* Y2AuMg [Fm-3m, no. 225], -2% (111) biaxial strain: r2SCAN volume per atom 24.1 Å3/atom
* Ir4AgCu [Amm2, no. 38], -2.4% axial strain in the [010] direction: MACE-MPA-0 (machine-learned potential) volume per atom 14.4 Å3/atom